Simulation summary

PBEsol predicts that potassium bromide (Pm-3m) has a calculated lowest direct band-gap energy E_dir of 4.242 eV. Measurements on KBr (rock salt, Fm-3m) find a band gap of 7.4 eV (mostly low-temperature values).